loss of one H atom from adsorbed CH3CH2OH to the Ru(0001) surface, leaving CH2CH2OH* and H*, at a chlorine precoverage of 5.9 atoms per nm², 1.02 nm² cell by optB88-vdW//rev-vdW-DF2 (remark: the same calculation in rev-vdW-DF2 missed its lab check on clean surfaces' barriers; the barrier may be too high, as the path starts above the reactants' lowest state) -> activation barrier from the adsorbed reactant 0.92 eV, reverse activation barrier from the separately adsorbed products 0.61 eV, energy of the transition state less that on the clean surface, both relative to the gas -0.03 eV
GaAs (gallium arsenide), Sn-Zn pair (Sn_Ga–Zn_Ga), charge 0, atom: Zn with 4 As at 2.43 to 2.45 Å, part of the defect by DFT (r2SCAN) -> Bader charge of Zn (ground state) 0.55 e
W (Im-3m), step along [0-11] (that of faces tilted towards (100)) on the (211) surface, unreconstructed, one layer high, from the vicinal (311) surface with terraces 7.3 Å wide by DFT-PBEsol (remark: the same calculation in r2SCAN+rVV10 missed its lab check; depends on the convention for the terraces' area, here their perpendicular projection) -> step formation energy per period 626 meV, step formation energy per length 140.2 meV/Å
an N dangling bond (backed by three Ga) with added F near the interface of Al2SiO5 on GaN(0001), 1.2 Å into the GaN from interface 2, the N face, (000-1), of GaN against Al2SiO5 by HISS (remark: one site in one model; shallow levels aren't counted; a lower structure may be missing; the passivant doesn't stay bonded at the defect; the defect moves or rebonds away from this site; the carrier is trapped on other atoms nearby; its depth differs with its charge) -> stable charge with the Fermi level at the VBM of GaN 2 e, stable charge with the Fermi level at the CBM of GaN -2 e
single Hf adatom at a square-microfacet (A-type) step on the Ni(111) surface by transition-state theory on RPBE (remark: the same calculation in r2SCAN+rVV10 missed its lab check on barriers; the prefactor is assumed, and may be tenfold off) -> rate per path of descending the step by exchange (25 °C) 6.9e+09 s⁻¹, rate per path of descending the step by exchange (100 °C) 2.1e+10 s⁻¹, rate per path of descending the step by exchange (250 °C) 7.3e+10 s⁻¹
hexagonal boron nitride, Si-vacancy pair (Si_B–V_N), at the measured lattice, charge +1, spin 1/2, about C2 symmetry, nucleus: B with 3 N at 1.44 to 1.47 Å, 2.45 Å from the atom with the most spin, mean of 2 alike by PBEsol on HSE06 geometries -> isotropic ¹¹B hyperfine coupling a 5.34 MHz, axial ¹¹B hyperfine coupling b (A∥ = a + 2b) 0.94 MHz, quadrupole coupling eQVzz/h of ¹¹B 3.35 MHz, net spin on the atom (in its Voronoi cell) 0.006 electrons
polar orthorhombic (Pca21) Hf0.5Zr0.5O2 with N on 3.12% of the anion sites and compensating vacancies on 1.56% of the O sites, (111) film at +2% biaxial strain, one quasi-random Hf16Zr16O61N2 cell, uniform polarization reversal through the tetragonal structure by HSE06 on r²SCAN+rVV10 geometries (remark: not checked against measurements) -> switching barrier 37.1 meV per formula unit
Si (silicon), Pt-Sn pair (Pt_Si–Sn_Si), charge -1, spin 1/2, about C1 symmetry, nucleus: Si with 4 Si at 2.36 Å, 5.9 Å from the atom with the most spin, mean of 2 alike by hybrid DFT (HSE06) (remark: sensitive to the k-mesh) -> net spin on the atom (in its Voronoi cell) 0.032 electrons, net s spin on the atom (in its PAW sphere) 0.004 electrons, net p spin on the atom (in its PAW sphere) 0.011 electrons, net d spin on the atom (in its PAW sphere) 0.001 electrons
orthorhombic (Pca2_1) Hf0.5Zr0.5O2(001) ferroelectric capacitor with Pt(110) electrodes at zero bias, 8 cation planes thick, ordered alloy, fcc Pt strained to fit the film, abrupt single-domain model, polarization counted from cubic fluorite by PBEsol with a finer k-mesh on r²SCAN+rVV10 geometries (remark: the same calculation in r2SCAN+rVV10 missed its lab check; the electrode is strained by up to 5.7%; an electrode reconstructed; includes any change in the interface's bonding) -> change in the electron barrier on polarization switching (pointing away from the electrode minus toward it) -0.81 eV
amorphous Ga-Zn mixed oxide with a molar Ga-to-Zn ratio of 5:1, Ga atom (bonded to 5 O; 3.57 Å from the defect) at interstitial H (charge -1; as H on metal; nearest metals Ga at 1.5 Å, Zn at 2.1 Å, Ga at 2.5 Å, Ga at 2.8 Å and Ga at 2.9 Å) by LAK on r²SCAN geometries (remark: such values missed their lab check; a learned potential made the glass; usually not the lowest form at this charge) -> quadrupole coupling C_Q of ⁷¹Ga -17.7 MHz
bixbyite indium oxide (Ia-3, no. 206), As atom occupying an O lattice site (As_O), net spin 1 μB at charge +2 and 0 μB at charge +1 by HISS (remark: it has rearranged away from the named sites; one charge is never the lowest (negative U); such values missed their lab check) -> vertical emission energy if radiative (electron capture at charge +2) 0.66 eV, vertical photoionization energy (electron release from charge +1) 2.44 eV
CH2(ads) on NiAl(100) with Al termination by rev-vdW-DF2 -> net Bader charge on the adsorbate -1.38 e, work function change on adsorption (one adsorbate per 1.0 nm²) 0.06 eV, highest harmonic wavenumber of the adsorbate 2999 cm-1
Sc substituting for one Ti atom 2.8 Å beneath the Si/Ti-terminated (131) surface of C54 TiSi2, axes a < b < c by r²SCAN+rVV10 on rescaled rev-vdW-DF2 geometries (remark: the same calculation in rev-vdW-DF2 missed its lab check on pure metals) -> substitution energy (Sc taken from solid Sc, Ti returned to solid Ti) 0.81 eV, segregation energy (from the like site 4.6 Å deep, negative if this site is favored) 0.00 eV
Pt2Si (diplatinum silicide) (I4/mmm, no. 139), freestanding [100]-oriented nanowire, 0.45 nm in diameter,, 4 atoms per repeat, as Pt2Si2, 300 K, current along the wire by RPBE on rescaled r²SCAN geometries (remark: not checked against measurements; gapped, so only thermal carriers conduct and the value is very unsure) -> ballistic conductance 0.151 G₀, ballistic conductance per cross-sectional area 0.0727 ×10¹⁵ S/m², ratio to the bulk's ballistic conductance per area 0.149, ratio to the bulk's conductivity (at the same constant relaxation time) 0.0487
a single Ni adatom on Pt(111) under 3% of biaxial compression by transition-state theory on r²SCAN+rVV10 (remark: not checked against measurements) -> rate per path of hopping in the easiest direction (25 °C) 7e+08 s⁻¹, rate per path of hopping in the easiest direction (100 °C) 3.8e+09 s⁻¹, rate per path of hopping in the easiest direction (250 °C) 2.6e+10 s⁻¹, rate per path of hopping in the easiest direction (400 °C) 7.5e+10 s⁻¹
the reaction Mo(NH3)Cp2* → Mo(NH2)Cp2* + H* on Mo/N-terminated β-Mo2N(001) by harmonic transition-state theory on optB88-vdW//rev-vdW-DF2 (remark: the same calculation in rev-vdW-DF2 missed its lab check on barriers; an adsorbate's ring lies on the surface, and has nearly left its metal) -> log10 of the forward rate constant in s⁻¹ (200 °C) 5.2, log10 of the forward rate constant in s⁻¹ (300 °C) 6.4, log10 of the forward rate constant in s⁻¹ (400 °C) 7.2, log10 of the backward rate constant in s⁻¹ (300 °C, per site at unit coverages) -0.1
β-Ga2O3 (C2/m) with substitutional Mn_Ga at a concentration of 1.6×10²¹ cm⁻³ (4.17% of Ga sites), periodic array of neutral dopants, site beside 6 O, at the undoped r2SCAN lattice, site symmetry m, no spin-orbit coupling by DFT (r2SCAN) (remark: not checked against measurements; another form is close in energy, and other methods may prefer it) -> mean energy of the lowest minority-spin Mn d level in the conduction band (above the valence band edge) 4.40 eV, bottom of the lowest minority-spin Mn d level in the conduction band (above the valence band edge) 4.15 eV, top of the lowest minority-spin Mn d level in the conduction band (above the valence band edge) 5.00 eV, filling of the lowest minority-spin Mn d level in the conduction band 0.0 %, share on Mn of the lowest minority-spin Mn d level in the conduction band 83 %
the aqueous equilibrium [Hg(C3H4N2)(H2O)5]²⁺ ⇌ [Hg(C3H4N2)(OH)(H2O)]⁺ + 3 H2O + H⁺, ligand, in any protonation state: imidazole by ωB97M-V/C-PCM//B3LYP-D4 with no outer waters and a literature proton hydration energy (remark: the same calculation in ωB97M-V/SMD missed its lab check) -> pKa at 25 °C -4.2
NbN (niobium nitride) (P-6m2, no. 187), Cd diffusion by exchange with a vacancy, on N's site, paired with a vacancy of N by PBEsol on r²SCAN geometries (remark: the same calculation in r2SCAN missed its lab check; an upper bound; a structure wasn't relaxed in its final electronic state) -> activation energy of diffusion at a fixed vacancy concentration 2.01 eV
θ-alumina, N-vacancy pair (N_O–V_Al), charge -2, spin 1, on the Al site with 4 O at a mean 1.77 Å and the O site with 3 Al at a mean 1.83 Å, about Cs symmetry, nucleus: Al with 6 O at 1.84 to 1.96 Å, part of the defect, 3.53 Å from the atom with the most spin by DD-PBE0 on HSE06 geometries (remark: the isotropic part lacks core polarization) -> isotropic ²⁷Al hyperfine coupling a -0.17 MHz, axial ²⁷Al hyperfine coupling b (A∥ = a + 2b) 0.45 MHz
SiH2I2* → SiH2I* + I* step on Si-terminated CoSi2(111) at a PF3 precoverage of 1.8 nm⁻², 1.12 nm² cell by rev-vdW-DF2 (remark: this method missed its lab check on clean surfaces' barriers; any barrier to entering the layer is left out) -> energy of the transition state relative to the gas-phase reactant -0.10 eV
non-crystalline InGaZnO4 formed by cooling at 3 kelvin per picosecond, O atom (neighbours Ga at 1.84 Å (which has 4 O), Ga at 1.88 Å (4 O), In at 2.09 Å (6 O)), defect-free, quenched sample 7, 1 eV broadening, energy scale calibrated to ZnO's measured peak by r²SCAN with half a core hole (remark: not checked against measurements; a learned potential made the glass) -> peak cross-section of the O K-edge absorption (1st of 3 peaks) 1.14 Mb, peak cross-section of the O K-edge absorption (2nd of 3 peaks) 0.47 Mb, peak cross-section of the O K-edge absorption (3rd of 3 peaks) 0.47 Mb
the reaction MoCl4* → MoCl3* + Cl* on Mo(110) precovered with 3.6 C2H5 per nm², 1.12 nm² cell by harmonic transition-state theory on RPBE//rev-vdW-DF2 (remark: it may split as it lands; may be too fast, as any rise to the separated fragments isn't counted; further bonds break past the saddle) -> log10 of the forward rate constant in s⁻¹ (200 °C) 13.0, log10 of the forward rate constant in s⁻¹ (300 °C) 13.1, log10 of the forward rate constant in s⁻¹ (400 °C) 13.1
3C-SiC (F-43m), Cu on C's site, neutral, 3 unpaired electrons, 1e20 defects/cm³ by PBEsol (partly with r²SCAN force constants) + T-matrix and Boltzmann transport (remark: the same calculation in r2SCAN missed its lab check; leaves out scattering by the defect's spin or reorientation; may not be converged in the phonon mesh; from a small supercell, whose images affect the defect strongly) -> lattice thermal conductivity at 300 K (free paths limited by boundaries to 20 nm) 28.0 W/(m K), lattice thermal conductivity at 300 K (free paths limited by boundaries to 100 nm) 58.9 W/(m K), lattice thermal conductivity at 300 K (free paths limited by boundaries to 1000 nm) 94.2 W/(m K)